When YSc3Si6N8O6 (Cm) is calculated with GGA-PBEsol, the directional harmonic mean hole mass ⟨1/mh*⟩⁻¹ is 1.696 m₀.